Simulation summary

r2SCAN run on am-InGaZnO4, O atom (bonded to 2 In and 1 Ga at 1.88 to 2.27 Å), pristine structure from quench run 6 (remark: such values missed their lab check; a learned potential made the glass) finished: quadrupole coupling C_Q of ¹⁷O = 5.42 MHz, field-gradient asymmetry η = 0.17
rev-vdW-DF2 run on NH3 on Mo(110) finished: shortest bond from adsorbate N to surface Mo = 2.30 Å, N-H bond length within the adsorbate = 1.02 Å
RPBE//rev-vdW-DF2 run on NH2-covered Ru(10-15), simulation cell of 1.35 nm² in the surface plane (remark: a forced packing, past saturation) finished: mean formation energy per adsorbate (16.2 per nm², against NH3(g) and H2(g)) = 0.76 eV
ωB97M-V//PBE0-D3(BJ) run on gas-phase reaction SiH2(NHtBu)2 + HF → SiHF(NHtBu)2 + H2 (remark: not checked against measurements; the barrier from the reactants' complex may be much higher) finished: activation enthalpy at 298 K (one step, from separated reactants) = 103.9 kJ/mol, Gibbs energy of activation at 298 K and 1 bar (one step, from separated reactants) = 148 kJ/mol, Gibbs energy of activation at 500 K and 1 bar (one step, from separated reactants) = 178 kJ/mol, Gibbs energy of activation at 700 K and 1 bar (one step, from separated reactants) = 209 kJ/mol